Calculated properties

Compound & Space group & Case & Theory & Remark & Result \\
\hline
PdCuMg₄Ge₂ & P6̄m2, No. 187 & uniaxial strain ∥ [11̄00]: +2% & DFT (PBEsol) & - & D(E) averaged from about 0.2 eV below to about 0.2 eV above E_F 0.351 states/eV per atom; energy relative to the unstrained structure 1.159 meV atom⁻¹; σ (uniaxial, tension positive) 1.205 GPa \\
silver fluoride (AgF) & - & nanosheet, biaxial in-plane strain ε = +1% & DFT-LDA & - & calculated bandgap energy 0.0 eV \\
Ir₂PdTa₃ & P4/mmm, No. 123 & - & MACE-MPA-0 (machine-learned potential) & - & Hill shear modulus 94.74 GPa; isotropic Young's modulus in the Voigt–Reuss–Hill (VRH) scheme 252.0 GPa; elastic stiffness c11 395.9 GPa; elastic stiffness c12 172.8 GPa; elastic stiffness c13 165.7 GPa; elastic stiffness c33 424.8 GPa \\
HfZr2S3Te3 & Cm & +2.4% biaxial strain in the (001) plane & OFR2 & - & D(E) averaged from about 0.2 eV below to about 0.2 eV above E_F 0.136 states/eV per atom \\
Mo₂NbO₈ & P3̄m1, No. 164 & fixed CrMo₂O₈ cell & HSE06 hybrid DFT & - & calculated bandgap energy 0.0 eV \\
Ti2ZrSe5Te & P3m1 & +1.5% biaxial strain in the (0001) plane & optPBE-vdW & - & volume 26 Å3/atom \\
HfPdCuIn & F-43m & - & PET-OMat-S (machine-learned potential) & - & bulk modulus B_0 131 GPa \\
lead tetragermanate (PbGe₄O₉) & C2, No. 5 & - & HSE12s & - & bulk modulus B_0 119 GPa \\
NiMnCoFe₃ & P4mm, No. 99 & +0.8% equibiaxial strain in (001) & rMS-RPBEl & - & net spin moment 1.9 Bohr magnetons per atom \\
ScY₃O₆ & R3, No. 146 & [0001] axis strained by +1.6%, remaining dimensions unchanged & AK13 & doubtful & directionally averaged hole effective mass (harmonic mean) 2.827 m_0 \\
LuTaS4 & P2/m & - & HSE06+D3(BJ) & without LO-TO splitting & highest Γ-point phonon frequency 372 cm⁻¹ \\
MnBO3 & R-3c & - & DFT (PBEsol) & - & net spin moment 0.8 Bohr magnetons per atom \\